First-principles data

trigonal Sc2Ir3Ga (P-3m1), (10-10) surface, 11.5 Å film / r2SCAN+SOC / E_vac − EF: 3.99 eV
HfAgZn, (100)-cut slab, about 8 Å thick (on the ordered crystal's own axes) / vdW-DF / E_vac − EF: 3.40 eV